compound & symmetry & case & functional & result \\
\hline
TbSnAs & P$\bar{6}$m2, no. 187 & - & PBEsol & volume 24.4 Å³/atom \\
alpha-Ge$_3$N$_4$ & - & -1.6% biaxial strain in the (0001) plane & HSE06@PBE & calculated smallest direct gap 4.076 eV \\